First-principles data

PBEsol gives rhombohedral BaMgTa2O6 (R3) (wavelength: 633, thickness: 200) a minimum plasma energy over polarizations of 3.16 eV, a second-largest principal plasma energy ħω_p as a fraction of the largest of 0.91, a 633 nm reflectivity of 22 %, a Q_LSP (−ε′/ε″) at 633 nm of 0.03, a CIE L* of 45 and an a* of 11. PBE gives Li2Pd2Sb (R-3m) (wavelength: 633, thickness: 10) a minimum plasma energy over polarizations of 3.93 eV, a 633 nm reflectivity of 66 %, a Q_LSP (−ε′/ε″) at 633 nm of 1.00, a CIE L* of 79, an a* of 3 and a b* of 20. PBEsol gives half-Heusler MgAuSn (F-43m) (wavelength: 633, thickness: 10) a minimum plasma energy over polarizations of 6.63 eV, a second-largest principal plasma energy ħω_p as a fraction of the largest of 1, a width of the energy window where the principal components of Re ε differ in sign of 0.00 eV and a reflectance contrast between polarisations at 633 nm of 0 points. PBEsol gives orthorhombic Zr3InN (Cmcm) (wavelength: 633, thickness: 10) a minimum plasma energy over polarizations of 2.26 eV, a second-largest principal plasma energy ħω_p as a fraction of the largest of 0.60, a 633 nm reflectivity of 52 %, a Q_LSP (−ε′/ε″) at 633 nm of 0.00, a CIE L* of 76 and an a* of 0.00. PBEsol gives tetragonal Ca4Pt3 (P4/mmm) (wavelength: 633, thickness: 10) a minimum plasma energy over polarizations of 2.38 eV, a 633 nm reflectivity of 72 %, a Q_LSP (−ε′/ε″) at 633 nm of 1.14, a CIE L* of 85, an a* of -4 and a b* of 24. r2SCAN+rVV10 predicts that rhombohedral K2Cu5P3 (R3m) has a minimum plasma energy over polarizations of 0.07 eV, a flat-surface solar absorptance of 56 %, a Q_LSP (−ε′/ε″) at 633 nm of 0.00 and a 633 nm reflectivity of 31 %. r2SCAN predicts that hexagonal Bi2Ti2Po2S3 (P-6m2) (wavelength: 633, thickness: 10) has a minimum plasma energy over polarizations of 2.77 eV, a 633 nm reflectivity of 69 %, a Q_LSP (−ε′/ε″) at 633 nm of 0.81, a CIE L* of 80, an a* of 14 and a b* of -6. PBEsol predicts that cubic IrSn (P2_13) (wavelength: 633, thickness: 10) has a minimum plasma energy over polarizations of 1.50 eV, a 633 nm reflectivity of 55 %, a Q_LSP (−ε′/ε″) at 633 nm of 0.00, a CIE L* of 78, an a* of -1 and a b* of 8. r2SCAN predicts that half-Heusler LiAuSb has a minimum plasma energy over polarizations of 6.34 eV, a flat-surface solar absorptance of 35 %, a Q_LSP (−ε′/ε″) at 633 nm of 2.00, a 633 nm reflectivity of 74 % and a visible light transmission (VLT) at 10 nm film thickness of 74 %. r2SCAN predicts that tetragonal RbMg2Sb2 (I4/mmm) has a minimum plasma energy over polarizations of 1.96 eV, a flat-surface solar absorptance of 70 %, a Q_LSP (−ε′/ε″) at 555 nm of 0.00, a 555 nm reflectivity of 26 %, a visible light transmission (VLT) at 10 nm film thickness of 62 % and a reflectance contrast between polarisations at 555 nm of 6 points. PBEsol predicts that tetragonal SrZn2Sn2 (I4/mmm) (wavelength: 800, thickness: 10) has a minimum plasma energy over polarizations of 2.37 eV, a 800 nm reflectivity of 68 %, a Q_LSP (−ε′/ε″) at 800 nm of 0.26, a CIE L* of 81, an a* of 1 and a b* of -5. r2SCAN+rVV10 gives tetragonal Li4PtH4 (I4/m) a minimum plasma energy over polarizations of 4.98 eV, a flat-surface solar absorptance of 39 %, a Q_LSP (−ε′/ε″) at 633 nm of 1.88, a 633 nm reflectivity of 60 %, a visible light transmission (VLT) at 10 nm film thickness of 82 % and a reflectance contrast between polarisations at 633 nm of 32 points. r2SCAN predicts that 1T-TaS2 (P-3m1) (wavelength: 1550, thickness: 10) has a minimum plasma energy over polarizations of 1.81 eV, a second-largest principal plasma energy ħω_p as a fraction of the largest of 1, a 1550 nm reflectivity of 66 %, a Q_LSP (−ε′/ε″) at 1550 nm of 3.46, a CIE L* of 71 and an a* of -3. PBEsol gives hexagonal Mg5HfAl2B4 (P-6m2) (wavelength: 532, thickness: 10) a minimum plasma energy over polarizations of 4.06 eV, a 532 nm reflectivity of 77 %, a Q_LSP (−ε′/ε″) at 532 nm of 1.52, a CIE L* of 91, an a* of -2 and a b* of 8. r2SCAN predicts that Ba2BiPtO6 (Fm-3m) has a minimum plasma energy over polarizations of 3.19 eV, a flat-surface solar absorptance of 65 % and a visible light transmission (VLT) at 200 nm film thickness of 3 %. PBE predicts that ScMgGe (Pnma) (wavelength: 633, thickness: 10) has a minimum plasma energy over polarizations of 2.39 eV, a 633 nm reflectivity of 50 %, a Q_LSP (−ε′/ε″) at 633 nm of 0.00, a CIE L* of 77, an a* of -1 and a b* of -2.